First-principles data

Crystal	Symmetry	Case	Functional	Remark	Result
monoclinic ordered MgSn0.5Ge0.5O3	C2/m, no. 12	-	DFT (r2SCAN)	doubtful	reciprocal of the direction-averaged inverse hole effective mass 1.957 m0
rhombohedral HfTiSnS6	R3, no. 146	freestanding sheet, 1-layer slab	r2SCAN+D3(BJ)	doubtful	reciprocal of the direction-averaged inverse hole effective mass 0.292 m0
Mg2Cd2Te3S	Cm	-	SOGGA	-	reciprocal of the direction-averaged inverse hole effective mass 0.297 m0; polycrystalline shear modulus in the Voigt-Reuss-Hill approximation 13.17 GPa; isotropic Young's modulus in the Voigt–Reuss–Hill (VRH) scheme 35.86 GPa; largest normal-mode wavenumber at the simulation cell's Brillouin-zone center 342.3 cm^-1; mixing enthalpy with respect to Cm MgCdTe2 and Cm MgCdS2 21.47 meV per atom; polycrystalline Poisson's ratio ν (Hill average) 0.362
orthorhombic BaCrO4	Cmcm, no. 63	-	LDA+U	doubtful	reciprocal of the direction-averaged inverse hole effective mass 7.090 m0
orthorhombic K2SBr3Cl3	Fmm2, no. 42	-	TPSS	doubtful	reciprocal of the direction-averaged inverse hole effective mass 1.694 m0
Fr4HfTe4	I-42m	-	DFT (PBEsol)	-	reciprocal of the direction-averaged inverse hole effective mass 1.248 m0; polycrystalline shear modulus in the Voigt-Reuss-Hill approximation 4.32 GPa; isotropic Young's modulus in the Voigt–Reuss–Hill (VRH) scheme 11.64 GPa; stiffness matrix element C11 20.63 GPa; stiffness matrix element C12 8.20 GPa
2H-WS2	-	freestanding sheet, 4 layers thick	r2SCAN+D3(BJ)	-	reciprocal of the direction-averaged inverse hole effective mass 0.672 m0
rhombohedral Y2CI2	R-3m, no. 166	freestanding sheet, 2 layers thick	DFT (LDA)	-	reciprocal of the direction-averaged inverse hole effective mass 0.325 m0
Cs2KRbTe4Se2	Cm	-	DFT (PBEsol)	doubtful: the gap is so narrow that the bands may be inverted	reciprocal of the direction-averaged inverse hole effective mass 0.310 m0
monoclinic HfSSe	C2/c, no. 15	freestanding sheet, 1-layer slab	r2SCAN+D3(BJ)	-	reciprocal of the direction-averaged inverse hole effective mass 0.239 m0
SrPdF6	R-3m	-	WC	doubtful	reciprocal of the direction-averaged inverse hole effective mass 4.704 m0
Fr2PtH2	I4/mmm	-	DFT (r2SCAN)	doubtful	reciprocal of the direction-averaged inverse hole effective mass 1.237 m0
tetragonal Cs2NiH4	I4/mmm, no. 139	-	DFT (PBEsol)	-	reciprocal of the direction-averaged inverse hole effective mass 7.327 m0; polycrystalline shear modulus in the Voigt-Reuss-Hill approximation 5.42 GPa; isotropic Young's modulus in the Voigt–Reuss–Hill (VRH) scheme 14.33 GPa; stiffness matrix element C11 16.98 GPa; stiffness matrix element C12 10.72 GPa
BaSrSbI	R3m	-	DFT (PBEsol)	-	reciprocal of the direction-averaged inverse hole effective mass 0.517 m0
orthorhombic InAl2As3	Pmn2_1, no. 31	-	DFT (r2SCAN)	-	reciprocal of the direction-averaged inverse hole effective mass 0.362 m0
orthorhombic Ca3InN3	Cmcm, no. 63	-	r2SCAN+rVV10	-	reciprocal of the direction-averaged inverse hole effective mass 0.401 m0
monoclinic Bi3SbS2Se2Te2	Pm, no. 6	-	r2SCAN+D3(BJ)	-	reciprocal of the direction-averaged inverse hole effective mass 0.222 m0; mixing enthalpy with respect to P21/m Sb2SSeTe and P21/m Bi2SSeTe 8.617 meV per atom
monoclinic HgAlGa3Sb4Te	Pm, no. 6	-	DFT (r2SCAN)	-	reciprocal of the direction-averaged inverse hole effective mass 0.076 m0; mixing enthalpy with respect to R3m HgGa4Sb4Te and R3m HgAl4Sb4Te -0.811 meV per atom
orthorhombic SrLaNSe	Pca2_1, no. 29	-	DFT (r2SCAN)	doubtful	reciprocal of the direction-averaged inverse hole effective mass 1.397 m0
Ag2TeI6	P-31m	-	MGGAC	doubtful	reciprocal of the direction-averaged inverse hole effective mass 1.158 m0
monoclinic PtS2Cl2	C2/m, no. 12	-	r2SCAN+rVV10	doubtful	reciprocal of the direction-averaged inverse hole effective mass 0.478 m0
BaPbSrCaTe4	P2/m	-	DFT (LDA)	-	reciprocal of the direction-averaged inverse hole effective mass 0.528 m0
monoclinic ordered Pb2CdS1.5Se1.5	C2/m, no. 12	-	DFT (PBEsol)	doubtful: the gap is so narrow that the bands may be inverted	reciprocal of the direction-averaged inverse hole effective mass 0.214 m0
tetragonal Rb5AuO2Te	P4/mmm, no. 123	-	PBEsol+D3(BJ)	doubtful	reciprocal of the direction-averaged inverse hole effective mass 1.799 m0
BaSr5S2Te2Se2	Pm	-	DFT (r2SCAN)	-	reciprocal of the direction-averaged inverse hole effective mass 0.485 m0; polycrystalline shear modulus in the Voigt-Reuss-Hill approximation 26.51 GPa; isotropic Young's modulus in the Voigt–Reuss–Hill (VRH) scheme 65.57 GPa; mixing enthalpy with respect to P2/m Ba3STeSe and P2/m Sr3STeSe 10.53 meV per atom; polycrystalline Poisson's ratio ν (Hill average) 0.237; vL (polycrystal) 4.176 km s⁻¹
monoclinic InGaBP3	Cm, no. 8	-	DFT (r2SCAN)	-	reciprocal of the direction-averaged inverse hole effective mass 0.239 m0
hexagonal ZrSe2	P6_3mc, no. 186	freestanding sheet, 2 layers thick	r2SCAN+D3(BJ)	-	reciprocal of the direction-averaged inverse hole effective mass 0.203 m0
monoclinic CaSe2O5	C2/c, no. 15	-	r2SCAN+D3(BJ)	doubtful	reciprocal of the direction-averaged inverse hole effective mass 2.651 m0
monoclinic ordered WSe1.5Te0.5	P2/m, no. 10	-	r2SCAN+D3(BJ)-ATM	-	reciprocal of the direction-averaged inverse hole effective mass 0.984 m0
orthorhombic InSbO4	Cmmm, no. 65	-	DFT (PBEsol)	-	reciprocal of the direction-averaged inverse hole effective mass 1.450 m0
orthorhombic Ca2SnTe3	Immm, no. 71	-	DFT (r2SCAN)	-	reciprocal of the direction-averaged inverse hole effective mass 0.303 m0
TiGeTe4	Cmc21	sheet, 2 layers	rVV10	-	reciprocal of the direction-averaged inverse hole effective mass 0.239 m0